Computed values

ZnInGaTe4 in I-4; DFT (PBEsol); effective mass of electrons 0.28 m0
Cs2KRbSe2 in No. 115; r²SCAN+rVV10; effective mass of electrons 0.34 m0
CdGeTeO6 in No. 149; r2SCAN meta-GGA; effective mass of electrons 0.29 m0
Cs2SrRuO6 in No. 225; DFT (PBEsol); effective mass of electrons 0.75 m0
AgCuAl2O4 in No. 187; PBEsol+U+D3; effective mass of electrons 0.67 m0
YGa4N5 in I4/m; r2SCAN meta-GGA; effective mass of electrons 0.27 m0
CsSiS3 in No. 2; r²SCAN+D3(BJ); effective mass of electrons 0.96 m0
BeZn3S4 in No. 215; r²SCAN+D3(BJ); effective mass of electrons 0.27 m0
CsAsSTe in No. 160; GAM; effective mass of electrons 0.16 m0
Ga2B2N3As in No. 8; HSE06 hybrid DFT; effective mass of electrons 0.29 m0
Ga5NPAs3 in No. 8; r²SCAN+D3(BJ)-ATM; effective mass of electrons 0.06 m0
AlGa3S4 in No. 5; HSE06 hybrid DFT; effective mass of electrons 0.33 m0